Calculated properties

Within r2SCAN+rVV10, Ta_3/hydroxylated α-Al$_2$O$_3$(0001) with 15.3 μ-OH per nm² (lowest-energy 3D or upright configuration) is found to have a shortest intracluster Ta–Ta distance of 2.44 Å, a distance to the nearest surface O atom of 2.16 Å, a Bader charge transfer from the cluster to the support (positive when the cluster loses electrons) of 0.24 e, a total Hirshfeld spin moment of the cluster of 1.1 μB and a binding energy of the cluster to the surface, relative to the free cluster in the same frozen geometry (positive if bound) of 2.71 eV. Ta cluster with 4 atoms on Al(111) (lowest-energy flat-lying configuration) was studied in r2SCAN+rVV10, where its shortest intracluster Ta–Ta distance equals 2.54 Å, its distance to the nearest surface Al atom equals 2.56 Å, its total Hirshfeld spin moment of the cluster equals 0.0 μB and its binding energy of the cluster to the surface, relative to the free cluster in the same frozen geometry (positive if bound) equals 10.98 eV. Within r2SCAN+rVV10, tantalum cluster (n = 6) on a bare TiC(100) substrate (lowest-energy 3D or upright configuration) is found to have a shortest intracluster Ta–Ta distance of 2.61 Å, a distance to the nearest surface C atom of 2.04 Å, a Bader charge transfer from the cluster to the support (positive when the cluster loses electrons) of 2.21 e, a total Hirshfeld spin moment of the cluster of 0.0 μB and a binding energy of the cluster to the surface, relative to the free cluster in the same frozen geometry (positive if bound) of 16.43 eV. Ta_3/θ-TaN(0001) with 1 ML NH occupying the next N sites (best structure found, including reacted configurations) was studied in DFT (PBEsol) (remark: it reacts with the surface, and a lower structure may well be missing; an idealized termination), where its shortest intracluster Ta–Ta distance equals 2.79 Å, its distance to the nearest surface H atom equals 1.82 Å, its Bader charge transfer from the cluster to the support (positive when the cluster loses electrons) equals 5.61 e, its total Hirshfeld spin moment of the cluster equals 0.5 μB and its binding energy of the cluster to the surface, relative to the free cluster in the same frozen geometry (positive if bound) equals 18.17 eV. Ta_2 cluster on α-cristobalite SiO$_2$(101) functionalized with F at 4.9 per nm² (lowest-energy flat-lying configuration) was studied in r2SCAN+rVV10, where its shortest intracluster Ta–Ta distance equals 2.32 Å, its distance to the nearest surface F atom equals 2.12 Å, its Bader charge transfer from the cluster to the support (positive when the cluster loses electrons) equals 0.99 e, its total Hirshfeld spin moment of the cluster equals 0.0 μB and its binding energy of the cluster to the surface, relative to the free cluster in the same frozen geometry (positive if bound) equals 2.08 eV. Ta cluster with 5 atoms on Ir(111) (lowest-energy 3D or upright configuration) was studied in r2SCAN+rVV10 (remark: the program warned about an electronic state), where its shortest intracluster Ta–Ta distance equals 2.67 Å, its distance to the nearest surface Ir atom equals 2.50 Å, its Bader charge transfer from the cluster to the support (positive when the cluster loses electrons) equals 3.58 e, its total Hirshfeld spin moment of the cluster equals 0.0 μB and its binding energy of the cluster to the surface, relative to the free cluster in the same frozen geometry (positive if bound) equals 21.14 eV. a 4-atom Ta cluster on Co(0001) (lowest heaped or upright form) was studied in RPBE, where its shortest intracluster Ta–Ta distance equals 2.58 Å, its distance to the nearest surface Co atom equals 2.42 Å, its Bader charge transfer from the cluster to the support (positive when the cluster loses electrons) equals 1.64 e, its total Hirshfeld spin moment of the cluster equals 0.1 μB and its binding energy of the cluster to the surface, relative to the free cluster in the same frozen geometry (positive if bound) equals 10.03 eV. Ta cluster with 3 atoms on Ru(0001) (lowest-energy flat-lying configuration) was studied in r2SCAN+rVV10, where its shortest intracluster Ta–Ta distance equals 3.09 Å, its distance to the nearest surface Ru atom equals 2.36 Å, its Bader charge transfer from the cluster to the support (positive when the cluster loses electrons) equals 2.30 e, its total Hirshfeld spin moment of the cluster equals 0.0 μB and its binding energy of the cluster to the surface, relative to the free cluster in the same frozen geometry (positive if bound) equals 18.71 eV. a cluster of 5 Ta atoms on the bare monoclinic HfO$_2$(-111) surface (lowest-energy 3D or upright configuration) was studied in r2SCAN+rVV10, where its shortest intracluster Ta–Ta distance equals 2.57 Å, its distance to the nearest surface O atom equals 2.05 Å, its Bader charge transfer from the cluster to the support (positive when the cluster loses electrons) equals 1.07 e, its total Hirshfeld spin moment of the cluster equals 0.8 μB and its binding energy of the cluster to the surface, relative to the free cluster in the same frozen geometry (positive if bound) equals 8.81 eV. Within r2SCAN+rVV10, a 3-atom Ta cluster on Si(100)-(2×1), with one H on each dimer atom (lowest form found, including any reaction with the surface) (remark: it reacts with the surface, and a lower structure may well be missing) is found to have a shortest intracluster Ta–Ta distance of 2.62 Å, a distance to the nearest surface H atom of 1.79 Å, a Bader charge transfer from the cluster to the support (positive when the cluster loses electrons) of 3.50 e, a total Hirshfeld spin moment of the cluster of 0.5 μB and a binding energy of the cluster to the surface, relative to the free cluster in the same frozen geometry (positive if bound) of 11.06 eV. Within r2SCAN+rVV10, tantalum cluster (n = 2) on a bare GaAs(110) substrate (best structure found, including reacted configurations) (remark: may include a change of the surface itself; it reacts with the surface, and a lower structure may well be missing) is found to have a shortest intracluster Ta–Ta distance of 2.92 Å, a distance to the nearest surface As atom of 2.50 Å, a Bader charge transfer from the cluster to the support (positive when the cluster loses electrons) of 2.43 e, a total Hirshfeld spin moment of the cluster of 0.0 μB and a binding energy of the cluster to the surface, relative to the free cluster in the same frozen geometry (positive if bound) of 10.25 eV. a 2-atom Ta cluster on monolayer WS2 (lowest heaped or upright form) was studied in r2SCAN+rVV10 (remark: the heaped form may be barely stable, or a saddle), where its shortest intracluster Ta–Ta distance equals 2.22 Å, its distance to the nearest surface S atom equals 2.52 Å, its Bader charge transfer from the cluster to the support (positive when the cluster loses electrons) equals 0.60 e, its total Hirshfeld spin moment of the cluster equals 0.4 μB and its binding energy of the cluster to the surface, relative to the free cluster in the same frozen geometry (positive if bound) equals 1.69 eV. tantalum cluster (n = 3) on a bare AlN(10-10) substrate (lowest-energy flat-lying configuration) was studied in r2SCAN+rVV10 (remark: the flat form isn't level), where its shortest intracluster Ta–Ta distance equals 2.46 Å, its distance to the nearest surface N atom equals 2.04 Å, its Bader charge transfer from the cluster to the support (positive when the cluster loses electrons) equals 0.76 e, its total Hirshfeld spin moment of the cluster equals 0.8 μB and its binding energy of the cluster to the surface, relative to the free cluster in the same frozen geometry (positive if bound) equals 11.36 eV. a 5-atom Ta cluster on Cu(100) (lowest heaped or upright form) was studied in r2SCAN+rVV10, where its shortest intracluster Ta–Ta distance equals 2.54 Å, its distance to the nearest surface Cu atom equals 2.57 Å, its Bader charge transfer from the cluster to the support (positive when the cluster loses electrons) equals 1.65 e, its total Hirshfeld spin moment of the cluster equals 0.0 μB and its binding energy of the cluster to the surface, relative to the free cluster in the same frozen geometry (positive if bound) equals 11.61 eV. a 2-atom Ta cluster on monolayer MoS2 (lowest heaped or upright form) was studied in r2SCAN+rVV10 (remark: the heaped form may be barely stable, or a saddle), where its shortest intracluster Ta–Ta distance equals 2.38 Å, its distance to the nearest surface S atom equals 2.33 Å, its Bader charge transfer from the cluster to the support (positive when the cluster loses electrons) equals 1.10 e, its total Hirshfeld spin moment of the cluster equals 1.4 μB and its binding energy of the cluster to the surface, relative to the free cluster in the same frozen geometry (positive if bound) equals 2.53 eV. tantalum cluster (n = 3) on a bare GaN(10-10) substrate (lowest-energy 3D or upright configuration) was studied in r2SCAN+rVV10, where its shortest intracluster Ta–Ta distance equals 2.44 Å, its distance to the nearest surface N atom equals 2.08 Å, its Bader charge transfer from the cluster to the support (positive when the cluster loses electrons) equals 1.49 e, its total Hirshfeld spin moment of the cluster equals 1.0 μB and its binding energy of the cluster to the surface, relative to the free cluster in the same frozen geometry (positive if bound) equals 7.52 eV. Within DFT (PBEsol), a 5-atom tantalum cluster on the bare (001) face of β-Mo$_2$N (lowest-energy flat-lying configuration) is found to have a shortest intracluster Ta–Ta distance of 2.65 Å, a distance to the nearest surface N atom of 1.98 Å, a Bader charge transfer from the cluster to the support (positive when the cluster loses electrons) of 1.43 e, a total Hirshfeld spin moment of the cluster of 0.0 μB and a binding energy of the cluster to the surface, relative to the free cluster in the same frozen geometry (positive if bound) of 21.49 eV.